First-principles data

Crystal  Space group  Functional  Result
Ba2SrGeO  P4/mmm  r2SCAN+rVV10  states at the Fermi level per eV per atom of its element (Ba 5d) 0.024; states at the Fermi level per eV per atom of its element (Sr 4d) 0.016; states at the Fermi level per eV per atom of its element (Ge 4s) 0.00; states at the Fermi level per eV per atom of its element (Ge 4p) 0.023; states at the Fermi level per eV per atom of its element (O 2p) 0.00
Cs3AuSe2  R-3c  r2SCAN+rVV10  nearest neighbours (Au–Se) 2.43 Å; nearest neighbours (Cs–Se) 3.59 Å
Nb2OsB2  P4/mnc  r²SCAN  interband ε2 (0.5 eV) 97; interband ε2 (0.75 eV) 56; interband ε2 (1 eV) 37; interband ε2 (1.25 eV) 30; interband ε2 (1.5 eV) 27; interband ε2 (2 eV) 25
YZrIr  Pnma  r²SCAN  states at Fermi level with spin-orbit coupling 0.83 per eV per atom; cohesive energy with spin-orbit coupling 6.18 eV/atom